First-principles data

Formula & System & Functional & r_min(Sr–Se), charge state q = +1 [Å] & off-centre displacement of the Sr atom at charge +1 [Å] & r_min(Sr–Se), charge state q = 0 [Å] & off-centre displacement of the Sr atom at charge 0 [Å] \\
\hline
ZnSe & Sr atom occupying a Zn lattice site & hybrid DFT (HSE06) & 2.84 & 0.91 & 2.79 & 0.12 \\